Computed values

WTaSe$_4$ in Pmma by HISS => density of states within about 0.4 eV of the Fermi level 0.306 states/eV per atom
Cu$_4$Zr$_3$Ge$_2$ in P31m, Li-on-Cu substitution (Li$_{Cu}$) (9-fold site), 1 in every 12 substituted by MS-PBEl (remark: doubtful: the cell isn't fully relaxed) => density of states within about 0.4 eV of the Fermi level 0.385 states/eV per atom
Hf$_2$S in P6$_3$/mmc by PBEsol => density of states within about 0.4 eV of the Fermi level 0.470 states/eV per atom
ordered Sn$_{1.5}$Si$_{5.5}$C in P3m1 by PBEsol => density of states within about 0.4 eV of the Fermi level 0.162 states/eV per atom
FeCo14Ge in P4/mmm by PBEsol => density of states within about 0.4 eV of the Fermi level 1.224 states/eV per atom, spin polarisation near the Fermi level -49.82 %, largest spin moment on one atom 2.437 μB
CaNi2Zn3 in P6/mmm, Cu substituting for Ni, 1 in 12 by HSE06 => density of states within about 0.4 eV of the Fermi level 0.365 states/eV per atom
Ni2In2Bi in P3m1 by PBEsol => density of states within about 0.4 eV of the Fermi level 0.507 states/eV per atom
Hf2Ir6B in Fm-3m by WC => density of states within about 0.4 eV of the Fermi level 0.370 states/eV per atom